Computed values

When SnGe2Te3 (Immm) is calculated with HSE06, the calculated energy gap is 0.25 eV.
When CsPN2 (C2/c) is calculated with HSE06, the calculated energy gap is 4.71 eV.
We ran HSE06 on Sc2Cl3 (scandium sesquichloride) (C2/m) and found that its calculated energy gap is 1.21 eV.
When MnRuRhSi (F-43m) is calculated with HSE06, the calculated energy gap is 0.00 eV.
When CuMn3Cr8S16 (R3m) is calculated with HSE06, the calculated energy gap is 0.00 eV.
When C15 HfFe2 (Fd-3m) is calculated with HSE06, the calculated energy gap is 0.00 eV.
We ran r2SCAN on Ti6CBi (R-3m) and found that its calculated energy gap is 0.00 eV.
We ran HSE06 on FeNiIrGa (F-43m) and found that its calculated energy gap is 0.00 eV.